r²SCAN run on Mg6PdSn2 in P-62m finished: interband imaginary permittivity ε″ at 0.5 eV = 59, interband imaginary permittivity ε″ at 0.75 eV = 28, interband imaginary permittivity ε″ at 1 eV = 17, interband imaginary permittivity ε″ at 1.25 eV = 26, interband imaginary permittivity ε″ at 1.5 eV = 28, interband imaginary permittivity ε″ at 2 eV = 35
r²SCAN run on La1 O2 Rb1 in No. 194 finished: density of states effective mass for electrons = 1.8 m_0, effective density of states for electrons at T = 300 K = 5.9e+19 per cm³, ΔE to next CB = 0.41 eV, effective mass of a hole (m*_h) = 2.5 m_0, valence band DOS mass = 3.7 m_0, N_v at 300 K = 1.8e+20 per cm³
r²SCAN+rVV10 run on C10H4F2O2S in No. 62 finished: S NQCC (absolute value) = 29.0 MHz, highest NQR transition frequency for S = 15.6 MHz, electric field gradient V_zz at F = 28.1 ×10²¹ V/m², electric field gradient asymmetry η at the fluorine nucleus = 0.14
r²SCAN run on Cu2 Sn1 Ti1 in No. 194 finished: interband imaginary permittivity ε″ at 3 eV = 13, interband imaginary permittivity ε″ at 5 eV = 12
r²SCAN run on Gd3 Li4 Pb4 in No. 71 finished: avg. Bader vol. (Li) = 3.7 Å3, avg. Bader vol. (Gd) = 21.7 Å3, avg. Bader vol. (Pb) = 45.0 Å3
r²SCAN run on Zr3N in Cmme finished: average Bader charge of Zr = 0.70 e, average Bader charge of N = -2.00 e
r²SCAN run on N4 Sr1 Zn1 Zr2 in No. 63 finished: energy above the convex hull = 0.0 meV per atom, cohesion energy = 5.61 eV/atom, volumetric mass density = 6.13 g/cm3
r²SCAN+rVV10 run on Br4 Cl2 K2 Pu1 in No. 12 finished: heat of formation = -1.95 eV/atom
r²SCAN run on Al3 C3 Nb2 Sc4 in No. 15 finished: nearest-neighbour Nb–C distance = 2.13 Å, nearest-neighbour Sc–C distance = 2.30 Å, closest Al–Al contact distance = 2.76 Å
HSE06 run on Rb6 S4 Zn1 in No. 186 finished: theoretical band gap = 2.75 eV
r²SCAN run on Au2 Ho5 Sb1 in No. 140 finished: n(Ho 5d) per atom summed over filled states = 2.1, mean energy of the filled holmium 5d states measured from the Fermi level = -1.97 eV, n(Au 5d) per atom summed over filled states = 9.5, mean energy of the filled gold 5d states measured from the Fermi level = -5.27 eV, n(Sb 5s) per atom summed over filled states = 1.5, mean energy of the filled antimony 5s states measured from the Fermi level = -9.85 eV
r²SCAN run on Ca2 O4 Sn1 in No. 55 finished: hole effective mass along the b axis = 2.2 m_0, hole effective mass along [100] = 3.4 m_0, c-axis hole effective mass = 4.2 m_0
r²SCAN run on KAgS2O7 in P-1 finished: density of states effective mass for electrons = 0.68 m_0, effective density of states for electrons at T = 300 K = 1.4e+19 per cm³, ΔE to next CB = 1.88 eV, effective mass of a hole (m*_h) = 3.3 m_0, valence band DOS mass = 12 m_0, N_v at 300 K = 1.1e+21 per cm³
r²SCAN+rVV10 run on K8Bi2Po in Immm finished: electric field gradient V_zz at Bi = -12.8 ×10²¹ V/m², electric field gradient asymmetry η at the bismuth nucleus = 0.19, Bi NQCC (absolute value) = 130 MHz, highest NQR transition frequency for Bi = 21.6 MHz, electric field gradient V_zz at Po = 19.9 ×10²¹ V/m², electric field gradient asymmetry η at the polonium nucleus = 0.27
r²SCAN run on Ga1 Pd1 Pr1 in No. 62 finished: spectral width of the hyperbolic regime = 0.00 eV, interband ε_2 averaged over 800–2500 nm = 50
r²SCAN run on Ca3 Cu2 P4 Zn2 in No. 164 finished: valence-band hole effective mass within the ab plane = 0.19 m_0, c-axis hole effective mass = 4.0 m_0
r²SCAN run on Al1 Co3 in No. 63 finished: elastic shear modulus = 105 GPa, tensile modulus = 263 GPa, Poisson coefficient = 0.25, volumetric mass density = 7.44 g/cm3, K = 178 GPa, A^U = 1.1
r²SCAN run on N4 Np2 Sr1 in No. 141 finished: nearest-neighbour Np–N distance = 2.02 Å, nearest-neighbour Sr–N distance = 2.55 Å
r²SCAN+rVV10 run on Br5 Pd1 Sr1 in No. 15 finished: n(Pd 4d) per atom summed over filled states = 8.7, centre of gravity of the occupied Pd 4d states with respect to the top of the valence band = -3.38 eV, n(Br 4p) per atom summed over filled states = 5.4, centre of gravity of the occupied Br 4p states with respect to the top of the valence band = -2.57 eV
r²SCAN+rVV10 run on Au1 La2 Sb4 in No. 115 finished: average Bader charge of La = 1.54 e, average Bader charge of Au = -0.94 e, average Bader charge of Sb = -0.54 e
r²SCAN+rVV10 run on Br12 La7 Pt1 in No. 148 finished: nearest-neighbour La–Pt distance = 2.88 Å, nearest-neighbour La–Br distance = 3.03 Å
r²SCAN+U run on Mg14ZnNiO16 in Pmmm finished: conduction-band effective mass = 16.00 m_0
r²SCAN run on Ag1 S3 Sn1 Y1 in No. 62 finished: avg. Bader vol. (Ag) = 21.3 Å3, avg. Bader vol. (Y) = 15.0 Å3, avg. Bader vol. (Sn) = 25.0 Å3, avg. Bader vol. (S) = 27.8 Å3
r²SCAN+rVV10 run on SrHPO3·H2O in P21/c finished: avg. Bader vol. (Sr) = 16.9 Å3, avg. Bader vol. (H) = 4.5 Å3, avg. Bader vol. (P) = 3.6 Å3, avg. Bader vol. (O) = 16.7 Å3